PbSi7C2 [Cm] was studied in GFN1-xTB (tight binding), where its density of states within about 0.4 eV of the Fermi level equals 0.133 states/eV per atom. Within HSEsol, neutral H in an interstitial position in Zn<sub>4</sub>Sr<sub>2</sub>GeSi<sub>3</sub> [P-4m2] (30-atom simulation cell) is found to have a density of states within about 0.4 eV of the Fermi level of 0.148 states/eV per atom.